Simulation summary

ordered AlP0.25As0.75 [P3m1], (11-20) surface plane, d_slab = 7.9 Å by r2SCAN meta-GGA -> surface energy 0.8 J/m²
TaWMo2N4 (tantalum tungsten molybdenum nitride) [C2], Vac_Mo^0 (site 2 of 2), 24 atoms per supercell by optB88-vdW -> density of states within about 0.4 eV of the Fermi level 0.325 states/eV per atom
intermetallic Ni7PtAl4 [Pm] by TM (remark: doubtful: it includes the strain energy of another functional's geometry) -> energy of mixing from Ni2Al and Pt2Al in the Pnma structure -1.914 meV/atom
ramsdellite-type TiO2, P_O (site 1 of 2), 1 out of 16 by GGA-PBEsol (remark: doubtful: the moment doesn't fit the electron count, so bands are partly filled on this k-mesh) -> net spin moment of the cell 0.875 μB, largest spin moment on one atom 0.379 μB
Rh6CrReAs8 [Cm] by GGA-PBEsol -> magnetic moment 0.1 μB per atom
intermetallic NbW [P4/nmm], Vac_W^0, W-rich limit, 32-atom supercell by HSE06 hybrid DFT (remark: doubtful: it includes the strain energy of another functional's geometry) -> formation energy 4.1 eV
SrAgVTe3 (strontium silver vanadium telluride) [P21/m], (001) surface plane, d_slab = 9.4 Å by r2SCAN meta-GGA -> magnetic moment 0.3 μB per atom
MgNiN [P4/mmm], (110) surface, 6.6 Å film by r2SCAN meta-GGA -> density of states within about 0.2 eV of the Fermi level 0.389 states/eV per atom, spin polarisation near the Fermi level -8.40 %, largest spin moment on one atom 0.701 μB